Q: What does DFT-LDA give for a substitutional boron impurity at the germanium site (BGe) (site 1 of 7) in trigonal Sn₅Ge₇ (P3m1) (substituted fraction x = 1/21) (remark: doubtful: it includes the strain energy of another functional's geometry)?
A: The substitutional energy is 1.58 eV.

Task: estimate the HSE12 result for tetragonal Sr₄Mg₃Al (P4/mmm).
Answer: N(E) within ~0.4 eV of EF 0.606 states/eV per atom

Task: estimate the DFT (PBEsol) result for a (100) slab of triclinic Pd₅Au₄Ag₂ (P1̄) (film thickness 14.3 Å).
Answer: vacuum work function 5.13 eV

Q: What does PBEsol+DMFT give for a substitutional tin impurity at the niobium site (SnNb) in cubic ZrNbMoIr (F4̄3m) (doped with 25% tin)?
A: The maximum long-time d-shell magnetic moment in the paramagnetic phase is 0.000 μ_B and the largest instantaneous d-shell magnetic moment is 1.712 μ_B.

Q: What does TM give for orthorhombic Lu₂Sc₂CS₃ (Cmmm) (remark: doubtful: it includes the strain energy of another functional's geometry)?
A: The ΔH_mix relative to Sc₄CS₃ (Cmmm) and Lu₄CS₃ (Cmmm) is 24.54 meV/atom.

Task: estimate the r2SCAN meta-GGA result for trigonal HfWSi₂C₄ (P3m1).
Answer: theoretical bandgap 0.00 eV

Task: estimate the vdW-DF2 result for the (100) surface of AgInS2 (Pna21) (14.0 Å film) (remark: doubtful: it includes the strain energy of another functional's geometry).
Answer: specific surface energy 0.44 J/m^2

Q: What does rVV10 give for a free-standing 2D crystal of monoclinic Mo₃S₂Se₄ (Cm) (2L)?
A: The electron band mass is 0.56 mₑ.

Task: estimate the DFT (PBEsol) result for a (100) slab of tetragonal GdCoSi₃ (I4mm) (film thickness 6.0 Å).
Answer: specific surface energy 1.55 J/m^2

Q: What does r²SCAN+SOC give for a (010) slab of monoclinic Sc₄AsTe₄ (C2/m) (film thickness 4.0 Å)?
A: The vacuum work function is 4.13 eV.

Q: What does r2SCAN meta-GGA give for a (110) slab of tetragonal Mg₅Hf₃ (P4/mmm) (film thickness 8.8 Å)?
A: The specific surface energy is 1.26 J/m^2.

Q: What does OFR2 give for trigonal Fe₂Te (P3̄m1) (remark: doubtful: it includes the strain energy of another functional's geometry)?
A: The heat of formation is 0.01 eV per atom.

Task: estimate the PBEsol+D3(BJ) result for a (10-10) film of SrMgAg2Ga2 (about 12 Å thick, with Hg for the outermost Ag).
Answer: vacuum work function 4.23 eV

Task: estimate the HSE06 hybrid DFT result for a (100) slab of tetragonal YFePdSi₂ (I4̄m2) (film thickness 5.9 Å) (remark: doubtful).
Answer: N(E) within ~0.2 eV of EF 0.365 states/eV per atom

Task: estimate the SCAN+rVV10 result for Ca5NbN4F2 (Amm2).
Answer: N(E) within ~0.4 eV of EF 0.195 states/eV per atom

Task: estimate the DFT (PBEsol) result for a substitutional lithium impurity at the copper site (LiCu) (site 1 of 4) in monoclinic Mg₃Cu₈In (Cm) (substituted fraction x = 1/24).
Answer: N(E) within ~0.4 eV of EF 0.392 states/eV per atom

Task: estimate the r²SCAN+D3(BJ)-ATM result for a neutral interstitial hydrogen atom (Hᵢ) in trigonal ordered ZnSe₀.₁₂₅Te₀.₈₇₅ (P3m1) (supercell of 48 atoms) (remark: doubtful: the moment doesn't fit the electron count, so bands are partly filled on this k-mesh).
Answer: net spin magnetic moment per cell 0.645 μ_B and largest on-site spin moment 0.184 μ_B

Task: estimate the DFT (PBEsol) result for a substitutional silver impurity at the aluminum site (AgAl) in CaF2-type platinum dialuminide (substituted fraction x = 1/16).
Answer: N(E) within ~0.4 eV of EF 0.394 states/eV per atom

Task: estimate the HISS result for the (001) surface of Al12Si (Im-3) (3.8 Å film) (remark: doubtful: it includes the strain energy of another functional's geometry).
Answer: specific surface energy 0.97 J/m^2

Q: What does r2SCAN meta-GGA give for Ge substituting for Sb (site 3 of 4) in Na3InSb2 (P21/c) (1 in 16) (remark: doubtful)?
A: The net spin magnetic moment per cell is 0.333 μ_B and the largest on-site spin moment is 0.091 μ_B.

Q: What does DFT (PBEsol) give for a substitutional chlorine impurity at the oxygen site (Cl_O) in scheelite gadolinium vanadate (substituted fraction x = 1/16)?
A: The a-axis lattice constant is 5.133 Å, the c lattice constant is 11.38 Å, the average distance from the impurity site to its closest neighbour is 2.345 Å and the ΔV_atom/V_atom is 4.268 %.

Task: estimate the DFT (PBEsol) result for trigonal In₃GaPAs₃ (P3m1).
Answer: heat of formation -0.20 eV per atom

Q: What does r2SCAN meta-GGA give for Sn3Ge7Si2 (Cm) (remark: doubtful: the average over energy may be far from the value at the Fermi level itself, and can even change the other way)?
A: The N(E) within ~0.4 eV of EF is 0.033 states/eV per atom.

Q: What does DFT-LDA give for copper (Cu)?
A: The N(E) within ~0.4 eV of EF is 0.287 states/eV per atom.

Task: estimate the HSE06 hybrid DFT result for a substitutional lithium impurity at the copper site (LiCu) in cubic IrRhCuSi (F4̄3m) (substituted fraction x = 1/8).
Answer: substitutional energy -1.51 eV

Q: What does MACE-MPA-0+D3(BJ) (machine-learned potential) give for monoclinic SnGeBi₄Te₈ (Cm)?
A: The heat of formation is -0.23 eV per atom.

Q: What does DFT-LDA give for Sb substituting for Te (site 2 of 2) in Ag2Ga2SeTe3 (C2) (1 in 12) (remark: doubtful)?
A: The net spin magnetic moment per cell is 0.406 μ_B and the largest on-site spin moment is 0.172 μ_B.

Q: What does DFT (PBEsol) give for hexagonal Sc₅Te₃ (P6₃/mcm)?
A: The elastic modulus C33 is 154.6 GPa, the elastic modulus C44 is 24.18 GPa and the VRH Poisson's ratio is 0.317.

Q: What does MS-B86bl give for a neutral S-on-Te antisite (next to 1 Cd and 3 Zn) in CdZn3STe3 (Pmm2) (32-atom cell, from the pure elements) (remark: doubtful: it includes the strain energy of another functional's geometry)?
A: The formation energy is -0.39 eV.

Task: estimate the PBEsol+DMFT result for Mn substituting for Te in TeO3 (R-3c) (25% Mn).
Answer: maximum long-time d-shell magnetic moment in the paramagnetic phase 1.091 μ_B and largest instantaneous d-shell magnetic moment 2.157 μ_B

Q: What does DFT (PBEsol) give for a substitutional yttrium impurity at the magnesium site (YMg) in NiAs-type magnesium telluride (substituted fraction x = 1/18) (remark: doubtful)?
A: The substitutional energy is -0.85 eV.

Q: What does HSEsol give for orthorhombic Ba₂ZnGa₃Al₄ (C222)?
A: The N(E) within ~0.4 eV of EF is 0.249 states/eV per atom.